Computed values

ScPS$_{4}$ (P$\bar{1}$); r²SCAN+rVV10; calculated least direct gap: 2.16 eV
Sc$_{3}$Mg$_{2}$Al intermetallic (P$\bar{3}$m1); r²SCAN; interband ε2 (3 eV): 10; interband ε2 (5 eV): 8.3